Ba2Pd6GeB (R-3m) | r2SCAN | shear modulus μ 22.8 GPa | tensile modulus 63.4 GPa | transverse contraction ratio 0.39 | density 8.51 g/cm^3 | incompressibility K 97.5 GPa | universal anisotropy 0.48
Ta6NbPt (Amm2) | r2SCAN | shear modulus μ 56.7 GPa | tensile modulus 156 GPa | transverse contraction ratio 0.38 | density 16.3 g/cm^3 | incompressibility K 212 GPa | universal anisotropy 0.08
Au3Sn2Bi2 (C2/m) | r²SCAN+rVV10 | shear modulus μ 21.4 GPa | tensile modulus 58.2 GPa | transverse contraction ratio 0.36 | density 11.6 g/cm^3 | incompressibility K 69.2 GPa | universal anisotropy 0.81
Nb2Fe3Ru (P63/mmc) | r2SCAN | shear modulus μ 68.9 GPa | tensile modulus 184 GPa | transverse contraction ratio 0.34 | density 8.90 g/cm^3 | incompressibility K 188 GPa | universal anisotropy 0.21
YNiIr (Imma) | r2SCAN | shear modulus μ 65.1 GPa | tensile modulus 173 GPa | transverse contraction ratio 0.33 | density 11.5 g/cm^3 | incompressibility K 171 GPa | universal anisotropy 0.25
GaAl2C (P63/mmc) | r2SCAN | shear modulus μ 58.5 GPa | tensile modulus 150 GPa | transverse contraction ratio 0.28 | density 4.22 g/cm^3 | incompressibility K 114 GPa | universal anisotropy 3.5
TmMoO4Br (P-1) | r2SCAN | shear modulus μ 28.2 GPa | tensile modulus 73.4 GPa | transverse contraction ratio 0.30 | density 5.63 g/cm^3 | incompressibility K 60.2 GPa | universal anisotropy 1.2
Ca2Al3Ge (R-3m) | r2SCAN | shear modulus μ 45.8 GPa | tensile modulus 110 GPa | transverse contraction ratio 0.20 | density 3.13 g/cm^3 | incompressibility K 61.7 GPa | universal anisotropy 0.09
RhPt12Zn3 (P4/mmm) | r2SCAN | shear modulus μ 81.7 GPa | tensile modulus 220 GPa | transverse contraction ratio 0.35 | density 18.5 g/cm^3 | incompressibility K 243 GPa | universal anisotropy 0.40
CaLaPd4 (F-43m) | r2SCAN | shear modulus μ 35.9 GPa | tensile modulus 96.9 GPa | transverse contraction ratio 0.35 | density 8.61 g/cm^3 | incompressibility K 109 GPa | universal anisotropy 0.58
TiPd5P (P4/mmm) | r2SCAN | shear modulus μ 61.5 GPa | tensile modulus 166 GPa | transverse contraction ratio 0.35 | density 9.71 g/cm^3 | incompressibility K 187 GPa | universal anisotropy 0.63
parkerite-type Pd3Bi2Se2 | r2SCAN | shear modulus μ 13.6 GPa | tensile modulus 37.8 GPa | transverse contraction ratio 0.39 | density 9.52 g/cm^3 | incompressibility K 59.2 GPa | universal anisotropy 3.0
LaCoNi2Ga4 (R-3m) | r2SCAN | shear modulus μ 53.9 GPa | tensile modulus 139 GPa | transverse contraction ratio 0.29 | density 7.69 g/cm^3 | incompressibility K 107 GPa | universal anisotropy 1.7
SrPdSn2Ge (I4mm) | r2SCAN | shear modulus μ 27.3 GPa | tensile modulus 72.3 GPa | transverse contraction ratio 0.32 | density 6.90 g/cm^3 | incompressibility K 68.3 GPa | universal anisotropy 0.07
Sr3Mg7Ga4 (C2/m) | r2SCAN | shear modulus μ 26.2 GPa | tensile modulus 64.2 GPa | transverse contraction ratio 0.23 | density 3.36 g/cm^3 | incompressibility K 38.6 GPa | universal anisotropy 0.97
MoRh2Pd (Pmmn) | r2SCAN | shear modulus μ 105 GPa | tensile modulus 280 GPa | transverse contraction ratio 0.33 | density 11.9 g/cm^3 | incompressibility K 272 GPa | universal anisotropy 0.17
Ti3MoPt (Cmcm) | r2SCAN | shear modulus μ 85.8 GPa | tensile modulus 222 GPa | transverse contraction ratio 0.29 | density 9.26 g/cm^3 | incompressibility K 180 GPa | universal anisotropy 0.20
B2 MgRh | r2SCAN | shear modulus μ 66.2 GPa | tensile modulus 170 GPa | transverse contraction ratio 0.28 | density 7.16 g/cm^3 | incompressibility K 129 GPa | universal anisotropy 0.24
La2Ag2GeSi (P-6m2) | r2SCAN | shear modulus μ 43.5 GPa | tensile modulus 110 GPa | transverse contraction ratio 0.26 | density 6.87 g/cm^3 | incompressibility K 76.2 GPa | universal anisotropy 0.13
Ta4Mn (I4/m) | r2SCAN | shear modulus μ 68.9 GPa | tensile modulus 187 GPa | transverse contraction ratio 0.36 | density 15.6 g/cm^3 | incompressibility K 217 GPa | universal anisotropy 0.05
SmRh2B2C (I4/mmm) | r2SCAN | shear modulus μ 61.1 GPa | tensile modulus 167 GPa | transverse contraction ratio 0.37 | density 8.65 g/cm^3 | incompressibility K 211 GPa | universal anisotropy 1.6
La2Pd3AuGe4 (P-4m2) | r2SCAN | shear modulus μ 41.7 GPa | tensile modulus 111 GPa | transverse contraction ratio 0.34 | density 9.10 g/cm^3 | incompressibility K 114 GPa | universal anisotropy 0.51
Sr2Bi2O2S3 (C2/m) | r2SCAN | shear modulus μ 24.6 GPa | tensile modulus 63.2 GPa | transverse contraction ratio 0.28 | density 5.82 g/cm^3 | incompressibility K 47.1 GPa | universal anisotropy 0.59
LaScCu3 (Cmcm) | r2SCAN | shear modulus μ 17.1 GPa | tensile modulus 47.7 GPa | transverse contraction ratio 0.40 | density 6.42 g/cm^3 | incompressibility K 73.3 GPa | universal anisotropy 0.78